{"formula": "SrSeO4", "sg": "I41/a", "case": "(001) surface, 6.1 Å film", "xc": "r²SCAN", "electron affinity (EA) [eV]": 2.96}